Calculated properties

Task: estimate the r2SCAN result for a Pt atom occupying a Sn lattice site in paolovite (SnPd₂) (1 in every 8 substituted).
Answer: lattice constant a 5.678 angstrom, lattice parameter b 4.231 angstrom, c lattice constant 8.261 angstrom, ⟨dNN⟩ (dopant site, 10-fold coordination) 2.817 angstrom and relative change in volume per atom -1.605 %

Task: estimate the MACE-MPA-0 (machine-learned potential) result for BiHfMg [I4/mmm, No. 139].
Answer: Voigt–Reuss–Hill shear modulus 19.98 GPa, Young's modulus (Voigt–Reuss–Hill average) 53.84 GPa, C11 85.24 GPa, C12 50.37 GPa, C13 40.36 GPa and C33 96.89 GPa

Q: What does r2SCAN give for a S atom occupying a Se lattice site (next to 4 Ca and 2 Y) in YCaSe₂ [P4/mmm, No. 123] (12.5% S doping)?
A: The electronic density of states near the Fermi level (within about 0.4 eV) is 0.315 states/eV per atom.

Task: estimate the r2SCAN result for GaSc₃O [P6₃/mmc, No. 194].
Answer: lattice constant a 6.126 angstrom, c lattice constant 5.100 angstrom, crystallographic density Dx 4.420 g/cm3, average nearest-neighbor distance 2.371 angstrom and minimum interatomic distance 2.198 angstrom

Q: What does PET-OMat-S (machine-learned potential) give for the (001) surface of Al₃V₂ [P4₁32, No. 213] (8.3 Å thick)?
A: The surface energy is 1.74 J/m².

Q: What does HSE06 give for cubic La2O3 [Ia-3]?
A: The computed largest spacing between adjacent energy levels near the Fermi level is 4.991 eV and the computed energy gap between occupied and unoccupied states is 4.991 eV.
Experimentally, La2O3 (C-form, Ia-3) has an optical gap of 5.6 eV (film, onset of strong absorption, UV absorption edge).

Task: estimate the LDA result for Ti substituting for Bi (site 2 of 2) in CuBi4Te7 [P-3m1] (1 in 12).
Answer: energy of substitution -1.08 eV

Q: What does r2SCAN+D3(BJ)-ATM give for ZnAg₆Ca₂ [P3̄m1, No. 164]?
A: The V/N is 20.2 Å3/atom.

Task: estimate the mTASK result for NbSeSI2 [P-1].
Answer: average electron effective mass 1.44 mₑ

Task: estimate the r2SCAN result for a Cd atom occupying an Al lattice site in Al₂FeB₂ [P4/mbm, No. 127] (1 in every 16 substituted).
Answer: electronic density of states near the Fermi level (within about 0.4 eV) 0.317 states/eV per atom, spin polarisation of the electronic states near the Fermi level 6.23 %, total spin moment ms of the cell 1.697 μ_B and largest local magnetic moment (spin contribution) 0.525 μ_B

Q: What does PET-MAD-S 1.6 (machine-learned potential) give for a Mg atom occupying a Na lattice site in GaNaSi [P3̄m1, No. 164] (1 in every 18 substituted)?
A: The energy of substitution is 0.78 eV.

Task: estimate the PBEsol result for a neutral N vacancy (site 4 of 5) in InAl5N5P [Cm] (36-atom cell, from the pure elements).
Answer: energy of formation 2.37 eV

Task: estimate the LDA result for a neutral missing Zr atom in Al₃Cu₂CoZrSc₂ [Amm2, No. 38] (calculated in a cell of 36 atoms).
Answer: electronic density of states near the Fermi level (within about 0.4 eV) 0.849 states/eV per atom

Task: estimate the r2SCAN result for the (101̄0) surface of PtCo₄Ir [P3̄m1, No. 164] (6.8 Å thick).
Answer: electronic density of states near the Fermi level (within about 0.2 eV) 0.970 states/eV per atom, spin polarisation of the electronic states near the Fermi level -49.80 % and largest local magnetic moment (spin contribution) 2.182 μ_B

Q: What does BEEF-vdW give for MgLiFrTe₂ [I4̄m2, No. 119]?
A: The average electron effective mass is 0.20 mₑ.

Task: estimate the r2SCAN result for Mg8Au3Bi2 [Cmmm].
Answer: electronic density of states near the Fermi level (within about 0.4 eV) 0.246 states/eV per atom